Simulation summary

Task: estimate the HSE06+D3(BJ) result for ZrHf2S3Se3 (P3m1, #156) (in the unit cell of ZrPt2S3Se3).
Answer: theoretical direct band gap 1.016 eV

Task: estimate the PBEsol result for MgYPdCu (F-43m, #216).
Answer: enthalpy of formation -0.47 eV/atom

Task: estimate the SevenNet-l3i5 (machine-learned potential) result for Cu2CdTiS2Se2 (Fmm2, #42).
Answer: average volume per atom 22.4 Å³/atom

Q: What does PBEsol give for Ga2AlP2As (I-4m2) (at 4 GPa)?
A: The average volume per atom is 20.1 Å³/atom.